We ran r2SCAN on B-doped wurtzite Al₀.₇₅Sc₀.₂₅N with B on 8.33% of cation sites ((0001) film at -2% biaxial strain, one quasi-random Al32Sc12B4N48 cell) (remark: not checked against measurements) and found that its open-circuit LA velocity along c, vL^D is 9.76 km/s.

We ran LDA on wurtzite GaN with La on 33.3% of the cation sites ((0001) film at -3% biaxial strain, one quasi-random Ga32La16N48 cell) (remark: not checked against measurements) and found that its open-circuit LA velocity along c, vL^D is 5.93 km/s.

When wurtzite AlN with Sc on 45.8% of the cation sites (stress-free, one quasi-random Al26Sc22N48 cell) is calculated with HSE06, the open-circuit LA velocity along c, vL^D is 8.04 km/s.

When wurtzite AlN co-doped with Ga (16.7% of cation sites) and Lu (16.7% of cation sites) (stress-free, one quasi-random Al32Ga8Lu8N48 cell) is calculated with PBEsol, the open-circuit LA velocity along c, vL^D is 7.58 km/s.